Simulation summary

Ge1 Na1 O4 Yb1 (space group Pnma, #62) by HSE → electronic permittivity 3.00, refractive index 1.73, birefringence 0.039, reflectance below the gap 0.072, electronic polarisability 8.96 Å³ per formula unit
Mg3CoO4 (magnesium cobalt oxide) (space group Cmmm, #65) by r2SCAN+U → isochoric specific heat at 298 K 0.773 J/(g K)